Computed values

crystal & symmetry & system & method & remark & formation enthalpy [eV] \\
\hline
hexagonal BN (boron nitride) & P-6m2 & neutral N vacancy (V_N) (site 1 of 2), boron-rich, 36 atoms/cell & r²SCAN+rVV10 & - & 5.5 \\
tetragonal Al₂SbBi & P-4m2, #115 & neutral aluminum antisite on the bismuth site, 32-atom supercell, referenced to the pure elements & RPBE & doubtful: it includes the strain energy of another functional's geometry & 1.1 \\
monoclinic La2O2Se (lanthanum oxyselenide) & C2/m & neutral La vacancy (V_La), referenced to the elemental phases, 30 atoms per supercell, biaxial ε∥ = +1% in (10-10) & MACE-MPA-0+D3(BJ) (machine-learned potential) & - & 9.1 \\
Au3In & Pmmn & neutral Au vacancy (site 1 of 2), 32-atom cell, Au-rich & MACE-MPA-0 (machine-learned potential) & - & 0.2 \\
V2Si3C5 & P3m1 & neutral C-on-Si antisite (site 2 of 3), 40-atom cell, from the pure elements & MACE-MPA-0 (machine-learned potential) & - & 4.0 \\
Si5C3Ge2 & Cm & neutral Si vacancy (site 2 of 3), 30-atom cell, from the pure elements & vdW-DF-C09 & doubtful: it includes the strain energy of another functional's geometry & 0.0 \\
rhombohedral zirconium molybdenum carbide (Zr3MoC4) & R-3m & neutral C vacancy (V_C) (next to 6 Zr), 32-atom cell, μi = μi(pure element) & r2SCAN & - & 1.4 \\
β-trigermanium tetranitride & P6_3/m & neutral N interstitial (N_i), germanium-rich, 28 atoms/cell & PBEsol & - & 4.9 \\
orthorhombic titanium molybdenum silicide (TiMo2Si6) & C222 & neutral Ti vacancy (V_Ti), 36-atom cell, μi = μi(pure element) & PET-OMAD-S (machine-learned potential) & - & 3.3 \\
LaYNb2O8 & C2 & neutral Y interstitial, 24-atom cell, from the pure elements & PBEsol & - & 2.1 \\
NaMgBO3 & C2/c & neutral O vacancy (5-fold site), 36-atom cell, from the pure elements & SevenNet-l3i5 (machine-learned potential) & - & 6.2 \\
orthorhombic Al3In3AsSb5 & Pmm2 & neutral Sb vacancy (V_Sb) (site 1 of 5), 24-atom cell, μi = μi(pure element) & LDA & doubtful: it includes the strain energy of another functional's geometry & 2.9 \\
monoclinic magnesium cadmium zinc sulfide (MgCd2ZnS4) & Pm & neutral S interstitial (S_i), (001) biaxial strain ε = -1.2% ({10-10} in hexagonal indices), 32-atom cell, elemental reference states & PET-OMat-S+D3(BJ) (machine-learned potential) & - & 0.8 \\
MoTe2 (molybdenum(IV) telluride) & - & neutral Mo vacancy (V_Mo) in a sheet, tellurium-rich, 36 atoms/cell & PET-MAD-S 1.6 (machine-learned potential) & - & 1.6 \\
wurtzite cadmium(II) telluride & - & neutral O interstitial defect (O_i), tellurium-rich, 36 atoms/cell & PBEsol & - & -0.2 \\
Ti2S3Se & P3m1 & neutral S vacancy (site 1 of 3), 24-atom cell, from the pure elements & LDA & doubtful: it includes the strain energy of another functional's geometry & 3.0 \\
monoclinic PdSeS & P2_1/c & neutral S vacancy (V_S), 24-atom cell, μi = μi(pure element) & rVV10 & - & 2.0 \\
antifluorite dilithium selenide & - & neutral Se vacancy (V_Se), selenium-rich, 48 atoms/cell & PET-OMAD-S (machine-learned potential) & - & 4.5 \\
trigonal strontium aluminum silicide (SrAl2Si2) & P-3m1 & neutral Si vacancy (V_Si), 30-atom cell, μi = μi(pure element) & PBEsol & - & 1.7 \\
SnSi7 & P-43m & neutral Sn vacancy, 64-atom cell, Sn-rich & MACE-MPA-0 (machine-learned potential) & - & 1.8 \\
orthorhombic ordered W0.25Mo0.75S2 & Pmm2 & neutral S vacancy (V_S) (site 2 of 4), 24-atom cell, μi = μi(pure element) & PBEsol & doubtful: it includes the strain energy of another functional's geometry & 3.1 \\
Ga2Al3P3As2 & Imm2 & neutral Ga-on-Al antisite (site 2 of 2), 30-atom cell, from the pure elements & SevenNet-0 (machine-learned potential) & - & 0.4 \\
zinc-blende gallium mononitride & - & neutral Ga vacancy (V_Ga), nitrogen-rich, 32 atoms/cell & MACE-MPA-0 (machine-learned potential) & - & 5.3 \\
Ga4Al2P5As & Pmm2 & neutral Ga-on-P antisite (site 2 of 5), 48-atom cell, from the pure elements & r2SCAN & doubtful: it includes the strain energy of another functional's geometry & 2.9 \\
cubic ordered AlSb0.75P0.25 & P-43m & neutral Al vacancy (V_Al), 32-atom cell, μi = μi(pure element) & LAK & doubtful: it includes the strain energy of another functional's geometry & 2.7 \\
NbVC2 & R-3m & neutral N interstitial, 28-atom cell, from the pure elements & r2SCAN & doubtful: it includes the strain energy of another functional's geometry & 3.0 \\
MoSiC2 & P63mc & neutral Mo vacancy, 32-atom cell, from the pure elements & PET-OMat-S (machine-learned potential) & - & 2.5 \\
monoclinic scandium aluminum oxide (ScAl3O6) & Cm & neutral O vacancy (V_O) (next to 3 Al and 1 Sc), 30-atom cell, μi = μi(pure element) & r²SCAN+D3(BJ) & doubtful: it includes the strain energy of another functional's geometry & 7.2 \\
orthorhombic Ni-Cu compound NiCu3 & Cmmm & neutral Cu vacancy (V_Cu) (next to 10 Cu and 2 Ni), copper-rich, 32 atoms/cell & PBEsol & - & 1.3 \\
monoclinic AlIn3N3P & Pm & neutral P-on-In antisite (P_In) (site 2 of 3), 32-atom cell, μi = μi(pure element) & PBEsol & - & -0.9 \\
monoclinic NaRbH2O2 & Pm & neutral Na-on-Rb antisite (Na_Rb), 48-atom cell, μi = μi(pure element) & r2SCAN & doubtful: it includes the strain energy of another functional's geometry & 0.2 \\
elemental silicon clathrate VIII & - & neutral vacancy (V_Si) (site 4 of 4), 46-atom cell, μi = μi(pure element) & SCC-DFTB (tight binding) & - & 3.9 \\